DFT results

## MgMnHf2O6 (R3)
r2SCAN+U results
mass per unit volume: 7.48 g cm⁻³
formation energy ΔE_cp relative to the most competing phases: 45 meV per atom

## Sr2HfO4 (P4_2/ncm, No. 138), point defect Y_{Hf}
r2SCAN, against HSE06's band edges results
acceptor ionization energy: 1.21 eV
ionisation energy of the defect's deepest level with respect to the closer band edge: 1.21 eV
defect emission peak energy: 3.17 eV
classical capture barrier: 2.41 eV

## Bi2CuO4 (bismuth cuprate) (P4/ncc, No. 130), neutral point defect V_{O}
r2SCAN+rVV10 results
change in total cell magnetization due to one vacancy: 0.00 Bohr magnetons

## Rh5CdGa4 (P4/mmm, No. 123), (110) face
r2SCAN results
surface energy γ: 1.6 J/m2

## Y16NiW7O48 (P1, No. 1)
r2SCAN results
modulus of rigidity (G): 65 GPa
Young's modulus: 170 GPa

## beta-germanium(IV) selenide
HISS results
calculated HISS band gap: 2.81 eV
calculated difference between the lowest direct and fundamental band gaps (E_dir − E_g) in HISS: 0.00 eV
observed: band gap 2.5 eV (crystalline)

## Ta3Cr3N (Fd-3m), neutral N vacancy, N-rich
r2SCAN results
formation energy: 3.5 eV

## LiBiGe3Te5 (R3m, No. 160)
r2SCAN results
net spin moment: 0.0 Bohr magnetons per atom

## ordered Mg0.5Cd0.5Te (P-4m2, No. 115), (100) face, against: CdTe
HSE06, as a correction to r2SCAN+rVV10 results
E_vac − E_VBM (HSE06): 6.08 eV
depth of the HSE06 conduction band minimum below the vacuum level: 3.75 eV

## orthorhombic yttrium tungstate
r2SCAN results
clamped-ion permittivity ε_∞ computed with the r2SCAN functional: 2.63

## TlMgF3 (Pm-3m), (110) surface
r2SCAN results
surface energy γ: 0.6 J/m2

## Y7Sc24NbO48 (R-3, No. 148)
r2SCAN results
volume: 13 Å³ per atom